Calculated properties

compound	theory	remark	result
Pt(111)/Ca-ended CaZrO₃(010)	r2SCAN+rVV10	this method failed a lab check: a work of adhesion's change between two substrates	work of separation (WoS) 1.36 J/m2; work of adhesion (capped at twice the metal surface energy) 1.36 J/m2; Young contact angle θY 111 deg
TiO₂(110) (P4₂/mnm) deposited on tetragonal InGaSb₂(100) [zincblende (110)]	r2SCAN+rVV10	-	work of interfacial separation 0.72 J/m2; closest atomic contact across the interface 2.25 Å; interface dipole 0.46 eV
cubic PbS(111) deposited on rhombohedral Ga₂O₃(0001)	r2SCAN+rVV10	-	work of interfacial separation 1.02 J/m2; closest atomic contact across the interface 2.30 Å; interface dipole -1.11 eV
Ni(111)/WO₃(1̄01)	r2SCAN+rVV10	this method failed a lab check: a work of adhesion's change between two substrates	work of separation (WoS) 0.96 J/m2; work of adhesion (capped at twice the metal surface energy) 0.96 J/m2; Young contact angle θY 128 deg
P-3m1 ZrS2(0001) on I41/amd TbVO4(100)	r2SCAN+rVV10	-	work of interfacial separation 0.34 J/m2; closest atomic contact across the interface 2.90 Å; interface dipole -0.19 eV
tetragonal BaTe₃(001) deposited on monoclinic NdS₂(100)	r2SCAN+rVV10	-	work of interfacial separation 0.32 J/m2; closest atomic contact across the interface 3.41 Å; interface dipole -0.47 eV
orthorhombic Ca₃Ti₂O₇(110) deposited on orthorhombic AlGaN₂(100) [wurtzite (11-20)]	r2SCAN+rVV10	-	work of interfacial separation 2.57 J/m2; closest atomic contact across the interface 1.75 Å; interface dipole -0.99 eV
Pd(001)/rutile-type SiO₂(100)	r2SCAN+rVV10	this method failed a lab check: a work of adhesion's change between two substrates	work of separation (WoS) 0.51 J/m2; work of adhesion (capped at twice the metal surface energy) 0.51 J/m2; Young contact angle θY 139 deg
rhombohedral Pt₂Te₃(0001) deposited on tetragonal MoSi₂(110)	r2SCAN+rVV10	-	work of interfacial separation 1.12 J/m2; closest atomic contact across the interface 2.67 Å; Φ(Pt₂Te₃) − Φ(MoSi₂) 0.45 eV
hexagonal Sr(0001) deposited on tetragonal Ba₄As₂O(001)	r2SCAN+rVV10	this method failed a lab check: work of separation	work of interfacial separation 0.53 J/m2
P-4m2 CdZnTe2(100) [zincblende (110)] on Fddd Sc2S3(001)	r2SCAN+rVV10	-	work of interfacial separation 0.36 J/m2; closest atomic contact across the interface 2.60 Å; interface dipole 0.13 eV
cubic V₃Ge(100) deposited on hexagonal LaBr₃(112̄0)	r2SCAN+rVV10	this method failed a lab check: work of separation	work of interfacial separation 0.87 J/m2
cubic SrF₂(111) deposited on orthorhombic KO(111)	r2SCAN+rVV10	-	work of interfacial separation 0.18 J/m2; closest atomic contact across the interface 2.64 Å; interface dipole 0.59 eV
cubic ZnTe(110) deposited on orthorhombic MgTi₂O₅(001)	r2SCAN+rVV10	-	work of interfacial separation 0.37 J/m2; closest atomic contact across the interface 1.97 Å; interface dipole 1.38 eV
cubic LiI(100) deposited on orthorhombic Ca₂Ge(100)	r2SCAN+rVV10	-	work of interfacial separation 0.56 J/m2; closest atomic contact across the interface 2.77 Å; interface dipole 0.59 eV
hexagonal MoP(101̄1) deposited on rhombohedral RbPrSe₂(101̄4)	r2SCAN+rVV10	this method failed a lab check: work of separation	work of interfacial separation 1.43 J/m2